Computed values

formula & functional & remark & P–V pair migration energy (Ir sites) [eV] \\
\hline
P diffusion in bulk fcc Ir & GGA-PBEsol & the same calculation in r2SCAN missed its lab check & 1.59 \\